With vdW-DF-C09, we obtain for a Ge atom occupying a Si lattice site (Ge_Si) in CoAl6Si2 (space group P-62m) (16.7% Ge) a density of states within about 0.4 eV of the Fermi energy of 0.256 states/eV per atom.
Calculations on a Lu atom occupying a Ti lattice site (Lu_Ti) in 1T-titanium(IV) selenide (11.1% Lu) with r2SCAN+D3(BJ) yield a length of lattice vector a of 3.590 angstrom, a unit-cell parameter c of 5.973 angstrom, an average distance from the dopant site to its 6 nearest neighbors of 2.711 angstrom and a volumetric strain based on volume per atom of 2.001 %.
Calculations on a Fe atom occupying a Ni lattice site (Fe_Ni) in MgNiSn2 (space group Cmmm) (1 in 9) with r2SCAN yield a length of lattice vector a of 4.579 angstrom, a lattice constant b of 11.91 angstrom, a unit-cell parameter c of 3.121 angstrom, an average distance from the dopant site to its 10 nearest neighbors of 2.798 angstrom and a volumetric strain based on volume per atom of 0.546 %.
With HSE06, we obtain for Ti16Cu2Ag9 (space group Fmm2) (middle pair) (remark: doubtful: it includes the strain energy of another functional's geometry) a pair binding energy (negative = bound) of -0.058 eV.
With r2SCAN, we obtain for a neutral P interstitial (P_i) in La5PSe4 (space group I4/mmm) (30-atom cell, from the pure elements) a ΔEf of 1.13 eV.
With HSE06, we obtain for neutral antisite Si on the C sublattice (Si_C) (site 1 of 4) in SnSi5C6 (space group Pmm2) (48-atom cell) an avg. 1NN radial relaxation around the defect (+ outward, − inward) of 0.247 angstrom and a maximum host-atom displacement Δr_max of 0.276 angstrom.
Calculations on a neutral Se vacancy (site 1 of 6) in HfSnSSe3 (space group P3m1) (36-atom cell, from the pure elements) with rVV10 yield a ΔEf of 0.93 eV.
With r2SCAN, we obtain for MoSi3C4 (space group P1) a length of lattice vector a of 3.058 angstrom, a lattice constant b of 5.515 angstrom and a unit-cell parameter c of 5.518 angstrom.